Compound & Space group & Method & Result & measured \\
\hline
LuFe₄Si₂ & Cmmm & r2SCAN & density 7.57 g/cm³; cohesive energy 4.91 eV/atom; states at Fermi level 0.809 per eV per atom & - \\
VO2 & I-4 & r2SCAN+U & density 2.01 g/cm³ & VO2 (P21/c): density = 4.65 g/cm³ (specific gravity) \\
MgV₂(BO₃)₂ & Pnnm & r2SCAN+U & density 3.77 g/cm³; energy above competing phases 29 meV/atom & - \\
NbO2(CO2) & R-3m & r2SCAN+rVV10 & density 3.52 g/cm³; energy above competing phases 348 meV/atom; cohesive energy 6.19 eV/atom; states at Fermi level 0.17 per eV per atom & - \\
Fr₄RaSr₂CaBi₄ & Pmn2₁ & r2SCAN+rVV10 & density 6.42 g/cm³; energy above competing phases 31 meV/atom & - \\
Mg3NBr & R3m & r2SCAN & density 3.07 g/cm³; energy above competing phases 252 meV/atom; cohesive energy 2.97 eV/atom; states at Fermi level 0.12 per eV per atom & - \\
Fe₁₁O₁₆ & Cm & r2SCAN+U & density 4.79 g/cm³; energy above competing phases 85 meV/atom & - \\
Pt₂GaSe₅F & Pmmn & r2SCAN+rVV10 & density 7.49 g/cm³; energy above competing phases 101 meV/atom; cohesive energy 4.06 eV/atom & - \\
Ga2SiTe & I-42d & r2SCAN+rVV10 & density 4.81 g/cm³; energy above competing phases 28 meV/atom; cohesive energy 3.53 eV/atom & - \\
MgGa₂TiO₆ & P2/c & r2SCAN+rVV10 & density 4.93 g/cm³; energy above competing phases 31 meV/atom; cohesive energy 5.69 eV/atom & - \\
CrZn3P4 & C2/m & r2SCAN+rVV10 & density 4.98 g/cm³; energy above competing phases 275 meV/atom; cohesive energy 2.95 eV/atom; states at Fermi level 0.46 per eV per atom & - \\
BaLaTaO₅ & P1̄ & r2SCAN & density 7.49 g/cm³; cohesive energy 6.94 eV/atom & - \\
Mn₂CoSi₃ & P3 & r2SCAN & density 6.17 g/cm³; energy above competing phases 40 meV/atom; states at Fermi level 0.29 per eV per atom & - \\
BeAl₂Sn₂N₄ & Pmc2₁ & r2SCAN+rVV10 & density 5.11 g/cm³; energy above competing phases 74 meV/atom; cohesive energy 5.08 eV/atom; states at Fermi level 0.07 per eV per atom & - \\
YGaO2 & P-3m1 & r2SCAN & density 4.79 g/cm³; energy above competing phases 302 meV/atom; cohesive energy 5.73 eV/atom; states at Fermi level 0.17 per eV per atom & - \\
NaTaWN₄ & P2₁/m & r2SCAN & density 7.86 g/cm³; energy above competing phases 34 meV/atom; cohesive energy 5.97 eV/atom & - \\
AuSbO₄ & P2₁/c & r2SCAN & density 9.19 g/cm³; cohesive energy 3.77 eV/atom & - \\
CuInAlTe₄ & P1̄ & r2SCAN+rVV10 & density 5.49 g/cm³; energy above competing phases 22 meV/atom; cohesive energy 3.29 eV/atom & - \\
Hg2S2O7 & C2 & r2SCAN & density 4.26 g/cm³; cohesive energy 3.51 eV/atom & - \\
LaRhS₃ & Pnma & r2SCAN+rVV10 & density 5.80 g/cm³; energy above competing phases 2 meV/atom; cohesive energy 5.45 eV/atom & - \\
Cu₃Zn₃In & R3̄m & r2SCAN & density 7.99 g/cm³; energy above competing phases 123 meV/atom; cohesive energy 2.63 eV/atom; states at Fermi level 0.27 per eV per atom & - \\
K₃Sr₅Nb₄V₄O₂₄ & C2 & r2SCAN & density 5.14 g/cm³; energy above competing phases 25 meV/atom; cohesive energy 6.05 eV/atom & - \\
Ba₄CuInBi₄ & Pnma & r2SCAN+rVV10 & density 6.76 g/cm³; energy above competing phases 43 meV/atom; cohesive energy 3.46 eV/atom & - \\
Mg₂IrO₄ & Imma & r2SCAN & density 6.56 g/cm³; cohesive energy 5.16 eV/atom & - \\